Calculated properties

formula	method	remark	result
Fm-3m Al(110) on R-3c AlF3(10-14)	r²SCAN+rVV10	this method failed a lab check: work of separation	W_sep 0.589 J m⁻²
film of hexagonal CdS(11-20) on tetragonal Ba4Sb2O(101)	r²SCAN+rVV10	-	W_sep 0.901 J m⁻²; minimum interfacial distance 2.16 angstrom; interfacial dipole shift 2.28 eV
film of monoclinic SrSiO3(100) on monoclinic Ca3V2O8(100), fit 2	r²SCAN+rVV10	-	W_sep 1.43 J m⁻²; minimum interfacial distance 2.16 angstrom; interfacial dipole shift -1.60 eV
P-3m1 TiTe2(0001) on F-43m ScAuSn(110)	r²SCAN+rVV10	-	minimum interfacial distance 2.73 angstrom; interfacial dipole shift 0.762 eV